According to optB88-vdW//rev-vdW-DF2, the elementary step cyclo[CCCH2CH2CHCHCH2CH]* + O* -> cyclo[CCCH2CH2CCHCH2CH]* + OH* on the Rh(211) surface (remark: the same calculation in rev-vdW-DF2 missed its lab check) has an activation energy relative to the separately adsorbed reactants of 1.68 eV. According to RPBE//rev-vdW-DF2, the reaction HCOOH* + Cl* → HCOO* + HCl* on Mo(110) precovered with 8.0 Cl per nm² (1.12 nm² cell) (remark: the layer rearranges into a higher form than its reference, and a lower one may exist; the barrier may be far too high, as the path may not begin at the reactant's lowest pose) has an activation energy relative to the separately adsorbed reactants of 0.66 eV. At the optB88-vdW//rev-vdW-DF2 level, the reaction CH2CHCHCH2* + O* → CH2CHCCH2* + OH* on Ir(111) (remark: the same calculation in rev-vdW-DF2 missed its lab check; a lower path, on which other bonds change too, may exist) shows an activation energy relative to the separately adsorbed reactants of 1.65 eV. According to r2SCAN+rVV10//rev-vdW-DF2, the reaction Ti(N(CH3)2)* + H* → Ti* + HN(CH3)2* on Al-terminated γ-TiAl(110) (remark: the same calculation in rev-vdW-DF2 missed its lab check; the energy of spin polarization is rev-vdW-DF2's; the saddle is only one stage's, and another may be higher; DFT didn't follow the whole path; the slab's lower magnetic state isn't used) has an activation energy relative to the separately adsorbed reactants of 1.48 eV. At the r2SCAN+rVV10//rev-vdW-DF2 level, the reaction Ru(EtCp)(dmpd)* + O* → Ru(dmpd)* + cyclo[C(CH2CH3)(O)CHCHCHCH]* on Ru(0001) precovered with 5.0 O per nm² (1.59 nm² cell, dmpd: 2,4-dimethylpentadienyl) (remark: the same calculation in rev-vdW-DF2 missed its lab check on clean surfaces' barriers; a lower path, on which other bonds change too, may exist; DFT didn't follow the whole path) shows an activation energy relative to the separately adsorbed reactants of 2.09 eV. At the RPBE//rev-vdW-DF2 level, the formation of 2 OH* from H2O* and O* on the Al-terminated (110) facet of Al3Ti shows an activation energy relative to the separately adsorbed reactants of 0.25 eV. At the RPBE//rev-vdW-DF2 level, the reaction TaBr5* + AlCl3* → AlBrCl3* + TaBr4* on Al-terminated Al3Ta(110) (remark: close to its periodic image, so may depend on the cell's size; further bonds break past the saddle) shows an activation energy relative to the separately adsorbed reactants of 0.85 eV. At the optB88-vdW//rev-vdW-DF2 level, hydrogen abstraction from N2H4* by acac*, yielding NH2NH* and Hacac*, on Cu(111) (Hacac: acetylacetone (enol), acac: acetylacetonate) (remark: the same calculation in rev-vdW-DF2 missed its lab check; a lower minimum lies just before the saddle) shows an activation energy relative to the separately adsorbed reactants of 0.35 eV. According to r2SCAN+rVV10//rev-vdW-DF2, the reaction NiCp2* + H* → Ni(Cp)* + CpH* on Ni/Si-terminated NiSi(111) (remark: the same calculation in rev-vdW-DF2 missed its lab check; the surface itself rearranges; the saddle is only one stage's, and another may be higher; DFT didn't follow the whole path) has an activation energy relative to the separately adsorbed reactants of 1.75 eV. At the rev-vdW-DF2 level, the Si3H8* + Cl* → SiH3SiH2SiH2* + HCl* step on the (100) surface of CoSi with mixed Co/Si termination (remark: this method missed its lab check; an adsorbate has partly split) shows an activation energy relative to the separately adsorbed reactants of 1.16 eV. According to r2SCAN+rVV10//rev-vdW-DF2, the reaction Ti(NH2)F4* + H* → Ti(NH2)F3* + HF* on N/Ti-terminated TiN(100) (remark: the same calculation in rev-vdW-DF2 missed its lab check; a reactant or product has no intact minimum) has an activation energy relative to the separately adsorbed reactants of 1.96 eV. At the RPBE//rev-vdW-DF2 level, the H2O* + Cl* → HCl* + OH* step on the (110) surface of CoSi2 with mixed Co/Si termination shows an activation energy relative to the separately adsorbed reactants of 0.42 eV. According to RPBE//rev-vdW-DF2, the reaction AlH(CH3)2Cl* + RuCl(CO)3* → Ru(CH3)Cl(CO)3* + AlH(CH3)Cl* on Al-terminated RuAl(100) has an activation energy relative to the separately adsorbed reactants of 1.95 eV. According to RPBE//rev-vdW-DF2, the reaction NiHCl* + H* → NiCl* + H2* on Al/Ni-terminated NiAl(110) has an activation energy relative to the separately adsorbed reactants of 0.90 eV. At the optB88-vdW//rev-vdW-DF2 level, the reaction SiH4* + I* → SiH3* + HI* on Si-terminated TaSi2(10-12) (remark: the same calculation in rev-vdW-DF2 missed its lab check; the surface itself rearranges; the barrier may be far too high, as the path may not begin at the reactant's lowest pose) shows an activation energy relative to the separately adsorbed reactants of 1.56 eV. At the rev-vdW-DF2 level, the surface reaction N2H4(ads) + Cl(ads) → NH2NH(ads) + HCl(ads) on N-terminated ε-TaN(10-11) (remark: this method missed its lab check; probably too high; only an estimate, as no saddle converged; a reactant or product has no intact minimum) shows an activation energy relative to the separately adsorbed reactants of 1.91 eV.